Computed values

Crystal	System	Theory	Remark	Relative energy ΔE (reference: AbC AcB stacking) [meV per unit cell]	Vertical distance between the nearest atomic planes of adjacent layers [Å]	Electrostatic potential difference (vacuum above minus vacuum below) [mV]
antiparallel bilayer of CdI2-type ZnCl2 on PtS2 with its upper layer shifted 7/12 of the cell's long diagonal from AbC CbA stacking	strain-matched to a common lattice, stacking letters run upward with anion sites capitalized, AbC AcB falls at 1/3	r2SCAN+rVV10	not checked against measurements	6.12	3.170	124.7
PtSSe over ZrS$_2$ (S, Pt and Se planes from the bottom up) at the AbC AcB/AbC BaC midpoint stacking	atomic planes listed from the bottom, A/B/C for anions, layers strained to share one in-plane unit cell	LDA	not checked against measurements	22.03	2.878	618.3